Computed values

When the (311) surface of rock-salt AgCl [Fm-3m] (ending in half a plane of Ag over Cl, from the bulk band edges) is calculated with r2SCAN meta-GGA, the electron affinity is 4.9 eV. Experimentally, AgCl (Fm-3m) has an electron affinity of 3 eV.
When monoclinic SrSiS<sub>3</sub>(1 0 0) [C2/m] (top layer Sr, then 2 S, from the bulk band edges) is calculated with r2SCAN meta-GGA, the electron affinity is 3.2 eV.
We ran HSE06 hybrid DFT on triclinic ordered Ba<sub>2</sub>SiTe<sub>2.5</sub>Se<sub>1.5</sub>(1 0 0) [P1] (top layer half a plane of Se, then Ba<sub>2</sub>SiTe<sub>2</sub>, from the bulk band edges) and found that its electron affinity is 3.4 eV.
We ran r2SCAN+U on rhombohedral CoSnB<sub>2</sub>O<sub>6</sub>(10-14) [R-3] (top layer 2 O, then CoSnB<sub>2</sub>O<sub>2</sub>, from the bulk band edges) and found that its electron affinity is 3.8 eV.
When rhombohedral PdMgF<sub>6</sub>(01-12) [R-3] (top layer F, then 2 F, from the bulk band edges) is calculated with r2SCAN meta-GGA, the electron affinity is 7.3 eV.
When tetragonal ordered In<sub>0.75</sub>Al<sub>0.25</sub>Sb(1 1 0) [I-42m] (top layer InAlSb<sub>2</sub>, then Sb, from the bulk band edges) is calculated with HSE06 hybrid DFT, the electron affinity is 4.1 eV.
We ran HSE06 hybrid DFT on luzonite-type In<sub>0.25</sub>Ga<sub>0.75</sub>P(2 1 0) (top layer P, then InGa, from the bulk band edges) and found that its electron affinity is 3.1 eV.
We ran r2SCAN+U on the (0 1 0) surface of triclinic Fe<sub>2</sub>P<sub>2</sub>O<sub>7</sub> (iron(II) pyrophosphate) [P-1] (top layer 2 O, then Fe, from the bulk band edges) and found that its electron affinity is 2.2 eV.
When the (100) surface of TlFe2S3 [P21/m] (ending in S over Tl, from the bulk band edges) is calculated with r2SCAN meta-GGA, the electron affinity is 4.1 eV.
We ran r2SCAN+rVV10 on monoclinic InBiS<sub>3</sub>(1 0 0) [P2<sub>1</sub>/m] (top layer S, then InS, from the bulk band edges) and found that its electron affinity is 4.7 eV.
When orthorhombic ordered MgSn<sub>0.5</sub>Ge<sub>0.5</sub>N<sub>2</sub>(1 1 0) [Pmn2<sub>1</sub>] (top layer GeN, then MgN, from the bulk band edges) is calculated with r2SCAN meta-GGA, the electron affinity is 3.5 eV.
We ran HSE06 hybrid DFT on the (10-10) surface of hexagonal AgF (silver(I) fluoride) [P6<sub>3</sub>/mmc] (top layer Ag, then 2 F, from the bulk band edges) and found that its electron affinity is 5.5 eV.
We ran r2SCAN meta-GGA on the (111) surface of Ba2SnS3F2 [Pnma] (ending in 2 S over half a plane of Sn, half a plane of S and Sn, from the bulk band edges) and found that its electron affinity is 3.6 eV.
We ran HSE06 hybrid DFT on the (110) surface of AgSnO(AsO4) [C2/c] (ending in O over AgOAs, from the bulk band edges) and found that its electron affinity is 5.5 eV.
When the (100) surface of orthorhombic CaZrO3 [Pnma] (ending in 2 O over CaO, from the bulk band edges) is calculated with HSE06 hybrid DFT, the electron affinity is 1.8 eV.
We ran HSE06 hybrid DFT on beta-tin(II) pyrophosphate(0 0 1) (top layer Sn, then O, from the bulk band edges) and found that its electron affinity is 2.4 eV.
We ran r2SCAN meta-GGA on orthorhombic V<sub>2</sub>Sr<sub>3</sub>H<sub>2</sub>O<sub>5</sub>(1 0 1) [Immm] (top layer H, then Sr and H, from the bulk band edges) and found that its electron affinity is 1.5 eV.
When triclinic Ag<sub>2</sub>F<sub>5</sub>(1 0 -2) [P-1] (top layer F, then F and F, from the bulk band edges) is calculated with r2SCAN meta-GGA, the electron affinity is 7.9 eV.
We ran r2SCAN meta-GGA on tetragonal ordered Hf<sub>0.5</sub>Zr<sub>0.5</sub>O<sub>2</sub>(1 0 2) [P-4m2] (top layer half a plane of O, then half a plane of O and Zr, from the bulk band edges) and found that its electron affinity is 3.4 eV.
We ran r2SCAN meta-GGA on the (130) surface of BaBiO2Cl [Cmcm] (ending in BiO2Cl over Ba, from the bulk band edges) and found that its electron affinity is 1.4 eV.
We ran HSE06 hybrid DFT on triclinic silver dimolybdate(1 -1 1) (top layer O, then Ag, from the bulk band edges) and found that its electron affinity is 3.9 eV.
We ran HSE06 hybrid DFT on the (011) surface of C7H3NO4Pb [P21/c] (ending in H (out of C2O2H3) over H (out of ONH), C, half a plane of C, PbO, ON (out of ONH), Pb, C2O2H2 (out of C2O2H3) and OH, from the bulk band edges) and found that its electron affinity is 2.7 eV.
When tetragonal BeZnSi<sub>2</sub>N<sub>4</sub>(1 0 2) [I-4] (top layer ZnBeSi<sub>2</sub>N<sub>3</sub>, then N, from the bulk band edges) is calculated with r2SCAN meta-GGA, the electron affinity is 2.6 eV.
When triclinic RuBaO<sub>4</sub>F(0 0 1) [P-1] (top layer O, then F, from the bulk band edges) is calculated with HSE06 hybrid DFT, the electron affinity is 5.2 eV.
We ran r2SCAN meta-GGA on the (100) surface of MgGa2S4 [C2/c] (ending in S over half a plane of S, S, Ga, 2 Ga, half a plane of S and 2 S, from the bulk band edges) and found that its electron affinity is 3.8 eV.
When cubic TiBi<sub>12</sub>O<sub>20</sub>(3 1 0) [I23] (top layer Bi (out of Bi<sub>2</sub>O<sub>3</sub>), then half a plane of O, 3 O, half a plane of O, O, BiO<sub>3</sub> (out of Bi<sub>2</sub>O<sub>3</sub>) and Bi<sub>2</sub>O, from the bulk band edges) is calculated with r2SCAN meta-GGA, the electron affinity is 2.5 eV.
We ran HSE06 hybrid DFT on rock salt lead polonide(1 1 1) (top layer half a plane of Po, then Pb, from the bulk band edges) and found that its electron affinity is 4.4 eV.
When the (1 1 0) surface of orthorhombic BaGa<sub>2</sub>O<sub>4</sub> (barium gallate) [Cmc2<sub>1</sub>] (top layer GaO<sub>2</sub>, then Ba, from the bulk band edges) is calculated with HSE06 hybrid DFT, the electron affinity is 3.0 eV.
When hexagonal La<sub>5</sub>Si<sub>3</sub>O<sub>13</sub>(10-10) [P6<sub>3</sub>/m] (top layer 2 O, then SiO, from the bulk band edges) is calculated with HSE06 hybrid DFT, the electron affinity is 3.3 eV.
When trigonal W<sub>2</sub>InScO<sub>8</sub>(01-12) [P-3m1] (top layer O, then O, from the bulk band edges) is calculated with r2SCAN+U, the electron affinity is 3.5 eV.
When cubic SnCa<sub>6</sub>O<sub>8</sub>(1 0 0) [Fm-3m] (top layer O, then Ca<sub>4</sub>O<sub>2</sub>, from the bulk band edges) is calculated with HSE06 hybrid DFT, the electron affinity is 0.6 eV.
We ran r2SCAN meta-GGA on the (10-17) surface of CaBiO3 [R3] (ending in CaO over O, from the bulk band edges) and found that its electron affinity is 4.4 eV.